[r2SCAN] tungsten digermanide (001) [Pnma], 4.3 Å thick film: electronic density of states near the Fermi level (within about 0.2 eV) = 0.710 states/eV per atom